Computed values

monoclinic Ag2In2SeS3 in Pm, No. 6; LAK (remark: doubtful: it includes the strain energy of another functional's geometry); mixing energy relative to AgInS2 and AgInSe2 in the Pmn21 structure: -0.155 meV/atom
AgInSeS in Pm; HISS; mixing energy relative to AgInS2 and AgInSe2 in the Pmn21 structure: 4.679 meV/atom
monoclinic Ag2In2Se3S in Pm, No. 6; HSE06; mixing energy relative to AgInS2 and AgInSe2 in the Pmn21 structure: -2.423 meV/atom